Q: What does B2GP-PLYP-D3(BJ)//ωB97X-D3(BJ) give for dissociative electron ionisation of an isolated ZrH₃ molecule giving neutral ZrH₂, H⁺ and 2 outgoing electrons (remark: not checked against measurements)?
A: The thermochemical onset at 0 K is 16.62 eV.